DFT results

[r2SCAN+rVV10] a-Ta₀.₆₃La₀.₃₇O₂.₁₃ (remark: a learned potential made the glass): density = 7.388 g/cm³, Young's modulus = 86.176 GPa, mean coordination of the cations = 6.438, mean bond length = 2.199 Å, formation energy = -3.341 eV/atom
[a learned potential] amorphous Si59Al36Ti5 oxide: density = 2.407 g/cm³, number density = 70.720 atoms/nm³, mean coordination of the cations = 4.110